Simulation summary

CsAg4Se3 (P4/mmm) by PET-OMAD-S (machine-learned potential) (remark: without LO-TO splitting) -> highest optical phonon frequency at Γ 155 cm^-1
cubic cesium tin bromide (Pm-3m), under uniaxial strain of -1% in the [110] direction by DFT-PBE (remark: without LO-TO splitting) -> highest optical phonon frequency at Γ 41 cm^-1
Ga4P3As (Amm2) by GFN1-xTB (tight binding) (remark: without LO-TO splitting) -> highest optical phonon frequency at Γ 311 cm^-1
Ca2TiSnO6 (I4/m) by SevenNet-0 (machine-learned potential) (remark: without LO-TO splitting) -> highest optical phonon frequency at Γ 782 cm^-1